CsCaP (P4/nmm), P = 2 GPa | r2SCAN | frequency of the lowest Γ-point optical mode (negative values denote imaginary frequencies): 56.24 1/cm | average high-frequency dielectric constant: 5.366 | zero-frequency electronic refractive index (directional average): 2.317 | linear birefringence (e-ray index minus o-ray index): -0.001
trigonal SrInFeF6 (#156), on the lattice of BaInFeF6 | r2SCAN | frequency of the lowest Γ-point optical mode (negative values denote imaginary frequencies): -97.06 1/cm
Mg$_{2}$HfZn$_{3}$ (P4/mmm) | HSE06 | frequency of the lowest Γ-point optical mode (negative values denote imaginary frequencies): 84.96 1/cm
cubic Mn3Ga (Fm-3m) | optB86b-vdW | frequency of the lowest Γ-point optical mode (negative values denote imaginary frequencies): 126.4 1/cm
NbNiGe (P4/nmm) | PET-OMat-S (machine-learned potential) | frequency of the lowest Γ-point optical mode (negative values denote imaginary frequencies): 106.0 1/cm
TiPtHg (P4/nmm) | HISS | frequency of the lowest Γ-point optical mode (negative values denote imaginary frequencies): 46.93 1/cm
Sr$_{2}$ThCu$_{2}$S$_{5}$ (C2/m) | r2SCAN | frequency of the lowest Γ-point optical mode (negative values denote imaginary frequencies): 54.80 1/cm
Ga$_{6}$Se$_{5}$S (P3m1) | LDA | frequency of the lowest Γ-point optical mode (negative values denote imaginary frequencies): 17.80 1/cm
Hf2NiGa (P4/mmm) | PBEsol | frequency of the lowest Γ-point optical mode (negative values denote imaginary frequencies): 80.99 1/cm | phonon contribution to the basal-plane electrical resistivity at room temperature: 50.65 μΩ-cm | phonon-limited resistivity along the c axis at room temperature: 38.67 μΩ-cm | λ$_{e}$-ph: 0.764 | conduction-electron mean free path at room temperature: 2.778 nm
TiAgAl$_{2}$ (P4mm) | PBEsol | frequency of the lowest Γ-point optical mode (negative values denote imaginary frequencies): 115.4 1/cm
Hg4STe3 (Amm2) | Stillinger-Weber (force field) | frequency of the lowest Γ-point optical mode (negative values denote imaginary frequencies): 39.47 1/cm
TiMoNi (Fmmm) | PBEsol | frequency of the lowest Γ-point optical mode (negative values denote imaginary frequencies): 118.5 1/cm | λ$_{e}$-ph: 0.557 | conduction-electron mean free path at room temperature: 2.445 nm
ramsdellite-type titanium(IV) oxide, P = 10 GPa | HSE06 | frequency of the lowest Γ-point optical mode (negative values denote imaginary frequencies): 94.09 1/cm
HfPd (P4/nmm) | PBEsol | frequency of the lowest Γ-point optical mode (negative values denote imaginary frequencies): 106.5 1/cm
GaAl$_{3}$As$_{2}$PSb (Pm), biaxial ε$_{∥}$ = -1%, (001) plane | r2SCAN | frequency of the lowest Γ-point optical mode (negative values denote imaginary frequencies): 57.72 1/cm
MgAg$_{2}$SiS$_{4}$ (I$\bar{4}$2m) | PET-OMat-S+D3(BJ) (machine-learned potential) | frequency of the lowest Γ-point optical mode (negative values denote imaginary frequencies): 45.52 1/cm